Calculated properties

Compound; System; Functional; Remark; EB(Zn 2p3/2) − EB(substrate Zn 2p3/2) [eV]
hydroxylated wurtzite ZnO(0001), with 5.6 bridging OH per nm²; "surface Zn atom (bonded to 4 O, and to Cl of the adsorbate; 1.2 Å below the adsorbate-free surface's top heavy atom; one of 2 alike) beside reacted Cl2 (split into Cl (on Zn) and Cl (on O and Zn)), coverage 0.92 per nm²"; HSE06 ΔSCF on r²SCAN+rVV10 geometries; "its lab check passed, but had no case like this; the slab has an unscreened polarization field; the slab's own field lowers the top's lines by roughly 0.2 eV against the substrate's; other products may be lower"; 0.23